Crystal & Symmetry & System & Method & Remark & Result \\
\hline
Mn-substituted polar orthorhombic ZrO$_{2}$ with Mn on 3.12% of cation sites and 1.56% of the O sites vacant to compensate it & - & stress-free, one quasi-random Zr31MnO63 cell, uniform polarization reversal with oxygen crossing the cation planes, through Pbcm & PBEsol & the same calculation in r2SCAN+rVV10 missed its lab check; real films switch at far lower fields & intrinsic coercive field from the path's steepest slope (forward) 14.2 MV/cm; intrinsic coercive field from the path's steepest slope (backward) 14.2 MV/cm \\
zinc-blende ZnS & F-43m & H migration by the interstitial mechanism, path: the lowest for long-range travel, charge -1 & r2SCAN & not checked against measurements & lowest principal value of the saddle's elastic dipole less the ground state's orientation average (positive if it expands the crystal) -5.4 eV; middle principal value of the saddle's elastic dipole less the ground state's orientation average (positive if it expands the crystal) -3.6 eV; highest principal value of the saddle's elastic dipole less the ground state's orientation average (positive if it expands the crystal) 9.2 eV \\
alpha-gallium sesquioxide & R$\bar{3}$c & magnesium incorporated on the gallium sublattice (MgGa), in the growth that favours it most, with chemical potentials relative to the elements of -5.3 eV for Mg and -3.53 eV for Ga & r²SCAN with HSE06 band edges + a polaron self-interaction correction & not checked against measurements & formation energy with Fermi level at valence band top (charge 0) 2.32 eV \\
amorphous Al$_{2}$O$_{3}$/monolayer MoS$_{2}$ stack & - & Al atom (bonded to 4 O at 1.72 to 1.79 Å; 5.6 Å into the amorphous Al2O3 from the interface) in a stack & HSE06 ΔSCF on HSE06+D3(BJ) geometries & atoms' shifts narrowly missed their lab check; one small model of the interface; the frozen core made Al's shifts 12% off in test molecules & core-level Al 2p binding-energy shift (relative to the mean line inside the amorphous Al2O3) -0.08 eV \\
aqueous cleavage of the Si-H bond of Si(SiH3)3-H (a cluster model of silicon) by OH⁻ with N(CH3)4⁺ & - & 3 further explicit waters, etchant at 1 mol/L, its parts already together, associative path & PBE0-D3(BJ)/SMD//B3LYP-D4 & this method missed its lab check; in ωB97M-V/SMD it lies below a neighboring minimum, so is no barrier from that side & Gibbs energy of the second transition state relative to the separated reactants (Si-H breaks, 25 °C) 70.1 kJ/mol \\
clean TiN(100) & - & Cl atom (bonded to Ta, and to Ti of the surface; one of 4 alike) of intact adsorbed TaCl5, coverage 0.86 per nm² & PBEsol ΔSCF on r²SCAN+rVV10 geometries & not checked against measurements & core-level Cl 2p3/2 binding-energy shift (relative to Cl bonded to Ta in gaseous TaCl5, 2.32 Å from its heavy neighbour, after adding the adsorbate-free surface's work function) -3.39 eV \\
orthorhombic HfO2(100) on amorphous SiO2 & - & O atom (bonded to 2 Hf at 1.93 to 1.95 Å with an angle of 118°; 0.4 Å into the orthorhombic HfO2 from the interface) in a stack & HSE06 & one small model of the interface & intrinsic-atomic-orbital (IAO) charge of O (ground state) -0.70 e \\
diamond-cubic germanium & Fd$\bar{3}$m & cobalt substitutional (CoGe), in its lowest form at each charge & HSE06 & - & lowest principal value of the elastic dipole (positive if it expands the crystal) (charge 0) -3.4 eV; middle principal value of the elastic dipole (positive if it expands the crystal) (charge 0) -3.4 eV; highest principal value of the elastic dipole (positive if it expands the crystal) (charge 0) 4.0 eV \\
gaseous Ru(triaz)3 & - & triaz: 1,3-diisopropyltriazenido & PBE0-D3(BJ) & - & Ru-N distance (centre to ligand) 2.051 Å; intrinsic atomic orbital charge on the central Ru 0.94 e; Bader charge on the central Ru 1.43 e \\
bare copper(111) versus amorphous SiO$_{2}$, OH coverage 4.1 nm⁻² & - & initial uptake of HfI4 after the inhibitor acetylacetone (enol) (100 Pa; a full layer wherever it stays), precursor at 10 Pa & transition-state theory on r²SCAN+rVV10 (no better than guessing on published processes) & this method missed its lab check on sticking probabilities; first steps on ideal surfaces, not a film's selectivity; one patch of a glass that a learned potential made; the reference surface relaxed to a lower form; the slab has a lower form; this approach missed its lab check on selectivity; uptake on Cu(111) is rough & log10 of the uptake rate on Cu(111) over that on SiO2 (150 °C) -3.5; log10 of the uptake rate on Cu(111) over that on SiO2 (250 °C) -4.0; log10 of the uptake rate on Cu(111) over that on SiO2 (350 °C) -4.2 \\
wurtzite AlN with Ca on 25% of the cation sites and Ta on 12.5% of the cation sites & - & stress-free, one quasi-random Al30Ca12Ta6N48 cell & PBEsol & - & static permittivity perpendicular to c (at fixed strain) 11.66; static permittivity along c (at fixed strain) 14.62 \\
amorphous mixed oxide of indium, gallium and zinc in the atomic proportions 2:1:1 & - & O atom (bonded to 2 In and 1 Ga; 3.58 Å from the defect) at an O vacancy (charge +2; the missing O was bonded to 1 In, 1 Ga and 2 Zn; nearest metals Zn at 1.9 Å, Ga at 2.0 Å, In at 2.0 Å, Zn at 2.7 Å and Zn at 3.7 Å) & r2SCAN & not checked against measurements; a learned potential made the glass; includes a lasting rearrangement of the glass; without the cell's charged background, about 0.2 eV higher per unit of positive charge; with the core hole its sign may differ & initial-state O 1s binding-energy shift (relative to its element's mean in the defect-free film) -0.32 eV; initial-state O 1s binding-energy shift (relative to the same atom without the defect) 0.21 eV \\
aqueous conversion of [Sb(C2H6O7P2)(OH)(H2O)] (seesaw, singlet, ligand bound by 2 phosphoryl O, protonated at alcohol O and phosphoryl O ×2) to [Sb(C2H6O7P2)(OH)(H2O)2] (square pyramidal, singlet, ligand bound by 2 phosphoryl O, protonated at alcohol O and phosphoryl O ×2) & - & balanced by liquid water; ligand, in any protonation state: 1-hydroxyethane-1,1-diphosphonate & PBE0-D3(BJ)/SMD//B3LYP-D4 with no outer waters & not checked against measurements & standard Gibbs energy change at 25 °C 2.6 kJ/mol \\
P-doped 2H-WS$_{2}$ (P63/mmc, 6.25% of S sites substituted, 2.3×10²¹ cm⁻³) & - & bulk layered crystal, periodic array of neutral dopants, at the undoped r2SCAN+rVV10 lattice, no spin-orbit coupling & r²SCAN on r²SCAN+rVV10 geometries & not checked against measurements & energy of the conduction valley at 0.25 of the way from K to H relative to the band edge (undoped host) 0.168 eV; change on doping in the energy of the conduction valley at 0.25 of the way from K to H relative to the band edge 0.014 eV \\
substitutional CH$_{2}$ on the S site in a freestanding 2H-MoS$_{2}$ monolayer & - & - & rev-vdW-DF2 & not checked against measurements & formation energy when neutral (from graphite, H2 gas and α-S) 2.19 eV \\
bare Ru(0001) & - & O atom (bonded to S, and to Ru of the surface; one of 2 alike) of intact adsorbed SO2, coverage 0.99 per nm² & RPBE ΔSCF on r²SCAN+rVV10 geometries & not checked against measurements & core-level O 1s binding-energy shift (relative to O bonded to S in gaseous SO2, after adding the adsorbate-free surface's work function) -4.60 eV \\